Computed values

formula & symmetry & case & theory & work function φ [eV] \\
\hline
Au$_3$AgSn$_3$ (10$\bar{1}$1) surface & R$\bar{3}$, No. 148 & 12.9 Å thick layer & r²SCAN+SOC & 4.39 \\
GaAlAs2 & Imm2 & (100) surface, 9.3 Å film & LDA & 4.86 \\
Pt$_2$Ag$_3$ (110) surface & P4$_2$/m, No. 84 & 8.9 Å thick layer & vdW-DF3-opt1 & 5.01 \\
Sc$_3$P$_2$ (010) surface & Pnma, No. 62 & 3.7 Å thick layer & r²SCAN+D3(BJ)-ATM & 3.30 \\
TaMoB & - & (001)-oriented film, thickness ≈ 8 Å, indices referred to the ordered cell, Re substituted for the outermost Mo & r²SCAN & 3.99 \\
Mg$_3$Au$_2$In (110) surface & P4/mmm, No. 123 & 9.4 Å thick layer & LDA & 3.91 \\
Ba3Pd2Ga2 & Immm & (100) surface, 8.7 Å film & r²SCAN & 2.60 \\
NbV4W5 & P4/mmm & (110) surface, 6.5 Å film & r²SCAN & 4.85 \\
Mg4Rh3Cu & I4/mmm & (100) surface, 8.7 Å film & PBEsol & 4.11 \\
CaIr$_2$RhAl$_4$ (10$\bar{1}$0) surface & R$\bar{3}$m, No. 166 & 4.9 Å thick layer & r²SCAN & 3.78 \\
BaAu$_2$Si (110) surface & I4$_1$/amd, No. 141 & 9.4 Å thick layer & PBEsol & 3.26 \\
Zr$_4$TiC$_5$ (110) surface & I4/mmm, No. 139 & 6.9 Å thick layer & HISS & 3.84 \\